DFT results

[GGA-PBEsol] hexagonal Ni₈CuAu₃ (P6̄m2), under 6 GPa: DOS near EF (about ±0.4 eV) = 1.706 states/eV per atom, spin polarization near EF = -37.90 %, largest atomic spin magnetic moment = 0.404 μ_B
[HSE06 hybrid DFT] tetragonal Pd₂Ni (I4/mmm), AFM, alternating (110) planes (remark: doubtful: the run may have ended in a false, metastable or unconverged electronic or spin state): DOS near EF (about ±0.4 eV) = 0.398 states/eV per atom, largest atomic spin magnetic moment = 1.379 μ_B
[GGA-PBEsol] cubic Ag₄ZnCdO₈ (F4̄3m) (remark: doubtful: the cells may be in different spin or electronic states, so their differences needn't come from the stated change): DOS near EF (about ±0.4 eV) = 0.934 states/eV per atom
[DFT-LDA] trigonal TiMo₃S₆Te₂ (P3m1), (0001)-plane biaxial strain: +1.6%: DOS near EF (about ±0.4 eV) = 0.249 states/eV per atom
[TASK] rhombohedral Hf₃VS₈ (R3̄m): DOS near EF (about ±0.4 eV) = 0.298 states/eV per atom, spin polarization near EF = 91.11 %, largest atomic spin magnetic moment = 1.402 μ_B
[r2SCAN meta-GGA] cubic NpSn₃ (Pm3̄m): DOS near EF (about ±0.4 eV) = 0.815 states/eV per atom, largest atomic spin magnetic moment = 3.964 μ_B; vs observed: ordered moment 0.29 μB (AuCu3 type, for Np, from Mössbauer effect, not neutrons)
[DFT-LDA] tetragonal Hf₄MoGa (P4/mcc): DOS near EF (about ±0.4 eV) = 0.977 states/eV per atom
[GGA-PBEsol] pyrochlore Lu2V2O7 (Fd-3m), at 2 GPa (remark: doubtful: the average over energy may be far from the value at the Fermi level itself, and can even change the other way): DOS near EF (about ±0.4 eV) = 0.478 states/eV per atom
[vdW-DF-cx] Ba4ZnCd (P4/nmm): DOS near EF (about ±0.4 eV) = 0.866 states/eV per atom
[LAK] monoclinic Sc₂Ge₂Te₇ (C2/m): DOS near EF (about ±0.4 eV) = 0.397 states/eV per atom
[r2SCAN meta-GGA] monoclinic Au₇Ag₂In₂ (C2/m), +1% [001] uniaxial strain, lateral dimensions fixed: DOS near EF (about ±0.4 eV) = 0.286 states/eV per atom
[GGA-PBEsol] tetragonal Ni₉AuSi₂ (P4/mmm): DOS near EF (about ±0.4 eV) = 1.138 states/eV per atom, spin polarization near EF = -12.21 %, largest atomic spin magnetic moment = 0.163 μ_B